1. Ti₄AuInC₂ [#187], Al_In center, 1 out of 4: r²SCAN-L density of states N(E) averaged over approximately E_F ± 0.4 eV 0.595 states/eV per atom
2. CrMn2Al [P4/mmm], neutral Mn vacancy, 32-atom cell: DFT-r2SCAN density of states N(E) averaged over approximately E_F ± 0.4 eV 0.863 states/eV per atom, spin polarisation of the electronic states near the Fermi level 16.46 %, net spin magnetic moment per cell 73.23 Bohr magnetons, maximum site-projected spin moment 3.786 Bohr magnetons
3. Zr4AlC2Sb [P-6m2]: DFT-HSE06 density of states N(E) averaged over approximately E_F ± 0.4 eV 0.333 states/eV per atom
4. In₃SnBi [#12], Cd_In center (next to 3 Bi, 6 In and 3 Sn), 1 out of 18: DFT-r2SCAN (remark: doubtful) density of states N(E) averaged over approximately E_F ± 0.4 eV 0.430 states/eV per atom
5. cubic rhenium(VI) oxide: SOGGA density of states N(E) averaged over approximately E_F ± 0.4 eV 0.214 states/eV per atom
6. Ir₃Si [#140], Hf_Ir center (13-fold site), 1 out of 24: DFT-r2SCAN density of states N(E) averaged over approximately E_F ± 0.4 eV 0.525 states/eV per atom
7. VW₂MoSi₈ [#123]: DFT-HSE06 density of states N(E) averaged over approximately E_F ± 0.4 eV 0.179 states/eV per atom
8. TiMo2Se6 [P3m1], neutral Mo vacancy (site 1 of 2), 36-atom cell: r²SCAN+rVV10 density of states N(E) averaged over approximately E_F ± 0.4 eV 0.397 states/eV per atom
9. CV2 [P-3m1], Ge substituting for C, 1 in 9: DFT (LDA) density of states N(E) averaged over approximately E_F ± 0.4 eV 0.711 states/eV per atom
10. SrPt₂CuGa [#119], Ag_Cu center, 1 out of 5: DFT-HSE06 density of states N(E) averaged over approximately E_F ± 0.4 eV 0.325 states/eV per atom
11. Pt2Si [P31m], Sb substituting for Pt (11-fold site), 1 in 18: mBEEF density of states N(E) averaged over approximately E_F ± 0.4 eV 0.195 states/eV per atom
12. Au₃F₈ [#14], O_F center (site 1 of 4), 6.25% O substitution: HSE06+D3(BJ) density of states N(E) averaged over approximately E_F ± 0.4 eV 0.128 states/eV per atom
13. MnCrGa [Fmm2]: DFT-PBEsol density of states N(E) averaged over approximately E_F ± 0.4 eV 0.712 states/eV per atom, excess enthalpy over a mechanical mixture of I4/mmm Mn₂Ga and I4/mmm Cr₂Ga -25.77 meV/atom
14. Sc4Ge3 [I-43d]: rev-vdW-DF2 density of states N(E) averaged over approximately E_F ± 0.4 eV 0.541 states/eV per atom
15. Hf₄Zr₃C₂N₅ [#8], B_C center (next to 3 Hf and 3 Zr), 1 out of 6: DFT-PBEsol density of states N(E) averaged over approximately E_F ± 0.4 eV 0.265 states/eV per atom
16. AgCuTl₂Cl₆ [#139], neutral Tl_Cl center (site 2 of 2), 30-site supercell: DFT-HSE06 density of states N(E) averaged over approximately E_F ± 0.4 eV 0.200 states/eV per atom
17. Ni₇Au₂ [#162], Cu_Ni center (next to 6 Au and 6 Ni), 1 out of 21: DFT-PBEsol density of states N(E) averaged over approximately E_F ± 0.4 eV 1.415 states/eV per atom, spin polarisation of the electronic states near the Fermi level -61.74 %, net spin magnetic moment per cell 11.4 Bohr magnetons, maximum site-projected spin moment 0.637 Bohr magnetons
18. Mg₄Pt₂Ag [#166]: DFT-HSE06 density of states N(E) averaged over approximately E_F ± 0.4 eV 0.299 states/eV per atom
19. BaCaRh₂Ge₂ [#99]: DFT-PBEsol density of states N(E) averaged over approximately E_F ± 0.4 eV 0.540 states/eV per atom
20. Sr₂ZnIn₂ [#12], Li_Zn center, 1 out of 6: HISS density of states N(E) averaged over approximately E_F ± 0.4 eV 0.553 states/eV per atom
21. SnPtS2Te2 [Imm2]: DFT-PBEsol density of states N(E) averaged over approximately E_F ± 0.4 eV 0.279 states/eV per atom, G_Hill 19.23 GPa, VRH-averaged elastic modulus E 48.08 GPa, Voigt-Reuss-Hill Poisson ratio ν_VRH 0.250, aggregate compressional wave velocity V_P 2.909 km s⁻¹, polycrystalline shear wave velocity 1.679 km s⁻¹
22. α-titanium aluminium carbide 312, P_C center, 1 out of 16: DFT-PBEsol density of states N(E) averaged over approximately E_F ± 0.4 eV 0.335 states/eV per atom
23. MgIrP [#62]: r²SCAN+SOC density of states N(E) averaged over approximately E_F ± 0.4 eV 0.293 states/eV per atom
24. TiCu4 [I4/m], Mo substituting for Ti, 1 in 6: r²SCAN+SOC density of states N(E) averaged over approximately E_F ± 0.4 eV 0.563 states/eV per atom
25. La₃Y₅Ge₃Se₅ [#8]: DFT-PBEsol density of states N(E) averaged over approximately E_F ± 0.4 eV 0.313 states/eV per atom, excess enthalpy over a mechanical mixture of R3̄m La₈Ge₃Se₅ and R3̄m Y₈Ge₃Se₅ 37.03 meV/atom
26. MnGaGe [#129], In_Ge center, 1 out of 8: DFT-HSE06 density of states N(E) averaged over approximately E_F ± 0.4 eV 0.274 states/eV per atom, spin polarisation of the electronic states near the Fermi level -5.31 %, maximum site-projected spin moment 4.006 Bohr magnetons
27. Hf₂InN [#194], neutral Cᵢ center, 32-site supercell: HISS density of states N(E) averaged over approximately E_F ± 0.4 eV 0.270 states/eV per atom
28. VSn₄S₃Se₇ [#156], Bi_Sn center (site 2 of 4), 1 out of 12: HSE06+D3(BJ) density of states N(E) averaged over approximately E_F ± 0.4 eV 0.201 states/eV per atom, spin polarisation of the electronic states near the Fermi level 26.64 %, maximum site-projected spin moment 1.933 Bohr magnetons
29. ZrSi2 [C2/c]: HISS density of states N(E) averaged over approximately E_F ± 0.4 eV 0.209 states/eV per atom
30. MgCoNi₂C [#123], neutral V_Co center, 30-site supercell: DFT-r2SCAN density of states N(E) averaged over approximately E_F ± 0.4 eV 0.577 states/eV per atom
31. Cu₃SbSe₄ [#121], Re_Sb center, 1 out of 4: r²SCAN+D3(BJ)-ATM density of states N(E) averaged over approximately E_F ± 0.4 eV 0.333 states/eV per atom
32. Sc₄Zn₃Al [#166], neutral Zn_Sc center (8-fold site), 32-site supercell: vdW-DF3-opt1 density of states N(E) averaged over approximately E_F ± 0.4 eV 0.763 states/eV per atom